DFT results

Formula; Space group; Case; Theory; Shortest fluorine-copper distance [angstrom]; Offset Δr(F) from the lattice site [angstrom]
Cu; Fm-3m, #225; substitutional Zr-F pair (both on Cu sites), 108-site supercell, pair separation 4.49 Å, ideal site separation 4.37 Å, 1 common host neighbor; DFT-r2SCAN; 2.19; 0.45